Calculated properties

We ran PBEsol on As4GeHfSn2 [Cm] and found that its As-site bond distance averaged over the first neighbor shell is 2.602 Å.
When Ga [Cmce] (-1% biaxial strain in the (100) plane) is calculated with SevenNet-0 (machine-learned potential) (remark: doubtful: it relaxed to a cell whose proportions differ from the given one's by over 8%), the energy relative to the unstrained structure is 0.324 meV/atom and the average in-plane normal stress (+ tensile, − compressive) is -0.260 GPa.
We ran PBE on Fe2LaO6Sb [R32] (remark: not the ground state) and found that its E_f is -1.72 eV atom⁻¹.
When L12 PdAu3 [Pm-3m] (+3% uniaxial strain along [001], other dimensions held) is calculated with PET-OMat-S (machine-learned potential), the lowest ω_opt(Γ) (< 0 if imaginary) is 76.15 cm^-1.
We ran PBE+D3(BJ) on TiCl4 [P2/c] (remark: without LO-TO splitting) and found that its highest-frequency Γ mode without LO–TO splitting is 442 cm^-1.
When AsB3NP [P3m1] is calculated with PBEsol, the GH is 91.89 GPa, the polycrystalline Young's modulus (Hill) is 235.7 GPa, the elastic stiffness c11 is 276.8 GPa, the elastic stiffness c12 is 169.1 GPa, the elastic stiffness c13 is 65.71 GPa and the elastic stiffness c33 is 479.1 GPa.
When CaNi4O8 [R-3m] is calculated with PW91 (remark: doubtful), the N(E) within ~0.4 eV of EF is 0.486 states/eV per atom and the spin polarization near the Fermi level is 42.81 %.
We ran r2SCAN on BeZnS2 [R3m] and found that its directional harmonic mean hole mass ⟨1/mh*⟩⁻¹ is 0.492 m₀.
We ran GLLB-SC on Ruddlesden–Popper Li2Nb2O7Sr [I4/mmm] (+2% biaxial strain in the (001) plane) and found that its theoretical Eg (direct) is 4.093 eV.
When CdSeSnTe [Ima2] is calculated with revTPSS (remark: doubtful: it includes the strain energy of another functional's geometry), the E_f is -0.32 eV atom⁻¹.
When Ag6CS [P-6m2] is calculated with PBEsol, the E_f is 0.66 eV atom⁻¹.
We ran AM05 on HfSnGe2O8 [Cm] (on the lattice of HfTiGe2O8) and found that its theoretical Eg (direct) is 2.982 eV.
We ran PBE on Ba2Ni2Cd [C2/c] and found that its a is 10.50 Å, its cell length b is 6.223 Å, its cell length c is 8.284 Å and its cell angle beta (conventional cell) is 103.3 deg.
We ran revPBE on a free-standing 2D crystal of MoPtS4 and found that its electron work function is 5.07 eV.
When CGe2Si2Zr [Cm] is calculated with PBE (remark: doubtful), the N(E) within ~0.2 eV of EF is 0.324 states/eV per atom.
We ran GFN1-xTB (tight binding) on O2Ti [P3_121] (+1% biaxial strain in the (0001) plane) and found that its energy relative to the unstrained structure is 0.628 meV/atom and its average in-plane normal stress (+ tensile, − compressive) is 0.587 GPa.